Calculated properties

1. Sn<sub>4</sub>CoFe in I422: r2SCAN (remark: doubtful) E<sub>form</sub> 0.13 eV per atom